According to PBE, Fe2Si (P-3m1) has a density of states N(E) averaged over approximately E_F ± 0.2 eV of 0.577 states/eV per atom, a DOS spin polarization near E_F of 53.71 % and a max. atomic spin moment m_s of 2.560 μB.
According to PBE, a (001)-oriented rock-salt YSb surface (film thickness 9.2 Å) has a density of states N(E) averaged over approximately E_F ± 0.2 eV of 0.137 states/eV per atom.
At the r²SCAN level, the (001) surface of RhGe (Pnma) (6.5 Å film) (remark: doubtful) shows a density of states N(E) averaged over approximately E_F ± 0.2 eV of 0.265 states/eV per atom.
At the PBE level, a (001)-oriented Au surface (I4/mmm) (film thickness 10.1 Å) (remark: doubtful) shows a density of states N(E) averaged over approximately E_F ± 0.2 eV of 0.244 states/eV per atom.
At the PBE level, a (10-10)-oriented Al2NP surface (R-3m) (film thickness 5.4 Å) shows a density of states N(E) averaged over approximately E_F ± 0.2 eV of 0.239 states/eV per atom.
At the PBEsol level, a (101)-oriented L10 NiFe surface (P4/mmm) (film thickness 16.5 Å) shows a density of states N(E) averaged over approximately E_F ± 0.2 eV of 0.779 states/eV per atom, a DOS spin polarization near E_F of -57.46 % and a max. atomic spin moment m_s of 2.896 μB.
According to PBE, an atomically thin sheet of HfZrNbS6 (Cm) (2-layer slab) has a density of states N(E) averaged over approximately E_F ± 0.2 eV of 0.340 states/eV per atom.
At the PBEsol level, a slab model of the (010) surface of NbMo (~9 Å thick ({110} of the parent cubic lattice), outermost Mo replaced by Ta) shows a density of states N(E) averaged over approximately E_F ± 0.2 eV of 1.027 states/eV per atom.
At the RPBE level, OsPtO4 (Cmmm) shows a density of states N(E) averaged over approximately E_F ± 0.2 eV of 0.494 states/eV per atom.
According to LDA, the (010) surface of TaW (Cmme) (6.9 Å film) has a density of states N(E) averaged over approximately E_F ± 0.2 eV of 1.015 states/eV per atom.
According to PBE, a (11-20)-oriented Ga2NAs surface (R3m) (film thickness 5.4 Å) has a density of states N(E) averaged over approximately E_F ± 0.2 eV of 0.444 states/eV per atom.
According to r²SCAN, a (0001) film of Ni (about 12 Å thick, with Co for the outermost Ni) has a density of states N(E) averaged over approximately E_F ± 0.2 eV of 1.255 states/eV per atom, a DOS spin polarization near E_F of -77.56 % and a max. atomic spin moment m_s of 1.973 μB.
According to r2SCAN+rVV10, the (11-20) surface of Ta2BP (R-3m) (5.0 Å film) has a density of states N(E) averaged over approximately E_F ± 0.2 eV of 0.526 states/eV per atom.
At the PBEsol level, a (100)-oriented PdAg3 surface (I4/mmm) (film thickness 6.2 Å) shows a density of states N(E) averaged over approximately E_F ± 0.2 eV of 0.304 states/eV per atom.
At the PBEsol level, a (100)-oriented Co2HfSi2 surface (I4/mmm) (film thickness 3.7 Å) shows a density of states N(E) averaged over approximately E_F ± 0.2 eV of 0.881 states/eV per atom.
At the r²SCAN level, a (110)-oriented Heusler MnRh2Ge surface (film thickness 4.3 Å) shows a density of states N(E) averaged over approximately E_F ± 0.2 eV of 0.530 states/eV per atom, a DOS spin polarization near E_F of -2.05 % and a max. atomic spin moment m_s of 4.110 μB.
At the PBEsol level, a (010)-oriented FeNiB surface (Ima2) (film thickness 5.0 Å) shows a density of states N(E) averaged over approximately E_F ± 0.2 eV of 0.885 states/eV per atom, a DOS spin polarization near E_F of -55.27 % and a max. atomic spin moment m_s of 2.426 μB.
According to revPBE, an atomically thin sheet of FeSe (P4/nmm) (2-layer slab) (remark: doubtful) has a density of states N(E) averaged over approximately E_F ± 0.2 eV of 0.744 states/eV per atom.
According to PBE, a (100)-oriented rutile IrO2 surface (film thickness 11.4 Å) has a density of states N(E) averaged over approximately E_F ± 0.2 eV of 0.830 states/eV per atom.
At the PBE level, CrB-type NiB shows a density of states N(E) averaged over approximately E_F ± 0.2 eV of 0.303 states/eV per atom and an average electron speed at the Fermi level of 4.307 10⁵ m/s.
At the PBE+D3(BJ) level, an atomically thin sheet of VNbSe4 (P2/m) (2-layer slab) (remark: doubtful: the k-mesh, or the interpolation on it, may be too coarse) shows a density of states N(E) averaged over approximately E_F ± 0.2 eV of 0.526 states/eV per atom and a DOS spin polarization near E_F of 5.19 %.
At the AM05 level, rutile VO2 shows a density of states N(E) averaged over approximately E_F ± 0.2 eV of 0.525 states/eV per atom, a DOS spin polarization near E_F of 77.12 % and a max. atomic spin moment m_s of 1.000 μB.
At the LDA level, the (100) surface of V3B4 (Immm) (4.4 Å film) shows a density of states N(E) averaged over approximately E_F ± 0.2 eV of 0.576 states/eV per atom.
At the BLYP level, a (100)-oriented TiNbO4 surface (I-4m2) (film thickness 5.9 Å) shows a density of states N(E) averaged over approximately E_F ± 0.2 eV of 0.344 states/eV per atom and a max. atomic spin moment m_s of 0.287 μB.
According to PBE, the (100) surface of LaNiBN (P4/nmm) (3.8 Å film) has a density of states N(E) averaged over approximately E_F ± 0.2 eV of 0.620 states/eV per atom.
According to revPBE, a slab model of the (0001) surface of Sb (thickness ≈ 7 Å, Sn substituted for the outermost Sb) has a density of states N(E) averaged over approximately E_F ± 0.2 eV of 0.816 states/eV per atom.
According to PBE, an atomically thin sheet of CdI2-type PtSe2 (4-layer slab) (remark: doubtful) has a density of states N(E) averaged over approximately E_F ± 0.2 eV of 0.170 states/eV per atom.
According to LDA, a (100)-oriented epsilon-Au3In surface (film thickness 7.1 Å) has a density of states N(E) averaged over approximately E_F ± 0.2 eV of 0.482 states/eV per atom.
According to RPBE, AuZn (P63/mmc) has a density of states N(E) averaged over approximately E_F ± 0.2 eV of 0.259 states/eV per atom and an average electron speed at the Fermi level of 10.58 10⁵ m/s.
According to PBE, a (110)-oriented D03 Fe3Al surface (film thickness 6.1 Å) has a density of states N(E) averaged over approximately E_F ± 0.2 eV of 0.942 states/eV per atom, a DOS spin polarization near E_F of -50.77 % and a max. atomic spin moment m_s of 2.446 μB.
According to PBE, the (11-20) surface of WTiC2 (R-3m) (4.6 Å film) has a density of states N(E) averaged over approximately E_F ± 0.2 eV of 0.499 states/eV per atom.
At the PBEsol level, a (001)-oriented MoSi2-type AlAu2 surface (I4/mmm) (film thickness 17.5 Å) (remark: doubtful) shows a density of states N(E) averaged over approximately E_F ± 0.2 eV of 0.252 states/eV per atom.